Ti₃PtS₈ (R-3m); rev-vdW-DF2; cell volume per atom 19.4 Å3/atom
In3N2As (I-4m2); DFT-PBEsol; min. optical phonon freq. at Γ (imag. as negative) 57.75 cm-1
hafnium nitride (HfN) (P6₃/mmc), started as NiAs type; MACE-MPA-0 (machine-learned potential); K0 258 GPa; vs measured: HfN (rock salt, Fm-3m): bulk modulus 306 GPa (from single-crystal elastic constants)
ScAgGe₂ (P4/nmm); DFT-HSE06; cell volume per atom 18.1 Å3/atom
CeAsSb (P4/nmm), on the lattice of UAsSb; PBEsol+SOC; computed Eg 0.00 eV
Ce₂S₂Te (P-3m1); DFT-PBEsol; formation energy from the elements -1.77 eV/atom
BaPdPt₂O₆ (Cmmm); DFT-r2SCAN; K0 183 GPa
Co₄Ru₅ (I4/mmm), +1% uniaxial strain along [110]; PET-MAD-S 1.6 (machine-learned potential); strain energy per atom 1.074 meV atom⁻¹; uniaxial stress (+ tensile, − compressive) 2.916 GPa